{"formula": "TiSeS4", "sg": "P2/m", "case": "-1.2% biaxial strain in the (100) plane", "xc": "DFT (LDA)", "50th-percentile optical transition energy [eV]": 1.862}
{"formula": "SnLi₄SiS₆", "sg": "P1", "case": "+4.5% [100] uniaxial strain, lateral dimensions fixed", "xc": "DFT (PBEsol)", "50th-percentile optical transition energy [eV]": 6.108, "E_strain [meV per atom]": 7.577, "applied uniaxial stress (σ > 0 for tension) [GPa]": 2.730}